crystal, space group, method, volume [Å³ per atom]
Al₃C, P2₁/c, r2SCAN, 13.8
YFeAlSi2, P3m1, r2SCAN, 19.1